Calculated properties

formula  system  functional  remark  quadrupole coupling C_Q of ¹⁷O [MHz]
amorphous InGaZnO4 (cooled at 3 K/ps)  O atom (bonded to 1 In, 2 Ga and 1 Zn at 1.87 to 2.30 Å), defect-free, quenched sample 2  LAK on r2SCAN geometries  such values missed their lab check; a learned potential made the glass  -3.68